Simulation summary

ErCu2Ga2 (space group P4/nmm) by r²SCAN (remark: 4f moments left out) -> total magnetic moment per atom 0.0 μB per atom
CuAu-type MnRh by r²SCAN -> mass per unit volume 9.37 g cm⁻³, energy above the lowest-energy combination of other phases -92 meV per atom, atomisation energy per atom 4.74 eV/atom, Fermi-level density of states 0.67 per eV per atom
perovskite zinc metagermanate (space group Pnma, #62) by r2SCAN+rVV10 -> shear modulus of elasticity 120 GPa, E 308 GPa
Ba6Mg23 (space group Fm-3m) by r²SCAN -> mass per unit volume 2.61 g cm⁻³, energy above the lowest-energy combination of other phases -3 meV per atom, atomisation energy per atom 1.86 eV/atom, Fermi-level density of states 0.63 per eV per atom
Zn2Sn2Sb3P (space group C2) by r²SCAN -> average volume per atom 29 Å³/atom
Ag2CdGeS4 (space group Pmn21) by r²SCAN -> a-axis lattice thermal conductivity at 300 K (r2SCAN, phonon BTE) 0.89 W/m·K, BTE-calculated b-direction phonon thermal conductivity κph at 300 K in r2SCAN 0.58 W/m·K, c-axis lattice thermal conductivity at 300 K from the Boltzmann transport equation with r2SCAN 0.69 W/m·K, thermal-conductivity-weighted median phonon mean free path at 300 K from r2SCAN BTE calculations 26.2 nm, average lattice thermal conductivity κL at 300 K without isotope scattering (Boltzmann transport equation, r2SCAN) 0.73 W/m·K, four-phonon scattering fraction for heat-carrying modes at 300 K from the Boltzmann transport equation with r2SCAN 27.0 %
monoclinic Co2La4Mg3 (space group P2/m, #10) by r²SCAN -> shear modulus of elasticity 17 GPa, E 43 GPa
MgHgSn2P4 (space group I-4) by a fit to the RPA's screening (on r2SCAN's bands) -> inverse screening length 1.18 Å⁻¹
trigonal La2OSc2 (space group P-3m1, #164) by r²SCAN -> total magnetic moment per atom 0.0 μB per atom
rhombohedral C3NTa6 (space group R3, #146), (2-1-16)-oriented surface by r2SCAN+rVV10 -> surface energy per unit area 3.3 J m-2
Zr6PdZn (space group Pm-3) by r²SCAN -> shear modulus of elasticity 29 GPa, E 81 GPa
Ca3Zr2O7 (space group Cmc21) by r²SCAN -> K0 144 GPa
trigonal As2MgO6 (space group P-31m, #162) by r2SCAN, averaged at 300 K, over all directions -> ⟨mh*⟩ 3.76 m₀
hexagonal COsRe (space group P63mc, #186) by rev-vdW-DF2 -> formation enthalpy 0.2 eV/atom
Mg3TeSe2 (space group Cc) by r2SCAN's bands fitted to HSE06's (with spin-orbit coupling) -> energy gap Eg of the band structure used, at the HSE06+SOC level 3.09 eV
zincblende beryllium polonide (space group F-43m, #216) by full matrix elements in PBEsol, on HSE06's bands -> μh from full matrix elements 820 cm² V⁻¹ s⁻¹
cubic Al3NZr3 (space group Fd-3m, #227) by Boltzmann equation in r2SCAN -> relative coherence contribution to the lattice thermal conductivity at 300 K (BTE, r2SCAN) 3.00 %, mean phonon Γ/ω (r2SCAN, 300 K) 0.5 %
monoclinic AsCoHf2 (space group P21/m, #11) by a learned potential, harmonic, on a structure that the potential relaxed and DFT didn't -> frequency of the softest zone-centre optic mode with a machine-learning interatomic potential (negative when imaginary) 89 1/cm, MLIP highest zone-center phonon frequency without the non-analytical correction 257 1/cm, minimum phonon frequency over cell-doubling q-points with a machine-learned interatomic potential (negative values denote imaginary frequencies) 51 1/cm, frequency of the most unstable phonon mode with a machine-learned interatomic potential (negative, or 0 if all modes are stable) 0 1/cm, MLIP maximum phonon frequency 274 1/cm, average phonon frequency from a machine-learning interatomic potential 156 1/cm
Sc4TeS2 (space group R-3m), (01-15) surface by r2SCAN+rVV10 -> surface energy per unit area 0.8 J m-2
orthorhombic La3Pd4Zn4 (space group Immm, #71) by r²SCAN -> mass per unit volume 8.13 g cm⁻³, energy above the lowest-energy combination of other phases -10 meV per atom, atomisation energy per atom 3.82 eV/atom, Fermi-level density of states 0.49 per eV per atom
tetragonal NaNdO2 (space group I41/amd, #141), temperature: 300, carriers: electrons, doping: 19 by r²SCAN -> AMSET input longitudinal modulus 153 GPa
ScRuSi (space group Pnma) by r²SCAN -> mass per unit volume 6.04 g cm⁻³, energy above the lowest-energy combination of other phases 32 meV per atom, atomisation energy per atom 5.93 eV/atom, Fermi-level density of states 0.81 per eV per atom
infinite-layer FeO2Sr by r2SCAN+U -> formation enthalpy -2.3 eV/atom
orthorhombic VSbO4 (vanadium antimonate) (space group Pbcn, #60), start: r²SCAN by GW (G0W0 from r2SCAN) -> computed band gap 3.6 eV